Calculated properties

formula & space group & theory & result \\
\hline
BaMo₄O₈(PO₄)₂ & I-42m & r2SCAN+U & density ρ 4.43 g cm⁻³ \\
ReO3-type ScF₃ & - & r²SCAN & maximum Pockels coefficient r_max 0.00 pm/V; maximum n³r 0.00 pm/V; maximum electro-optic figure of merit n³r/ε (ε along the field) 0.00 pm/V \\